With HSE, we obtain for Fe2Au4Pd3 (C2/m) a calculated band gap of 0.0 eV.
Calculations on the neutral Va_Au defect in tetragonal AuBa2Sb (P4/mmm) (periodic cell with 32 atoms) with r²SCAN yield a density of states within about 0.4 eV of the Fermi level of 0.334 states/eV per atom.
Calculations on an orthorhombic Ag2TeS(100) slab (Cmc21) (film 6.7 angstroms in thickness) with DFT-LDA yield an ionization potential of 5.0 eV.
With DD-RSH-CAM, we obtain for the neutral Va_Ga defect (site 4 of 5) in orthorhombic AlGa5P3Sb3 (Pmm2) (periodic cell with 24 atoms) (remark: doubtful) a net spin moment of the cell of 0.500 μB and a largest spin moment on one atom of 0.078 μB.